DFT (PBEsol) gives Ge2 O7 Sc2 (C2/c, No. 15) (on the lattice of Al2Ge2O7) (remark: doubtful) a hole mass (harmonic mean over directions) of 2.253 m_e.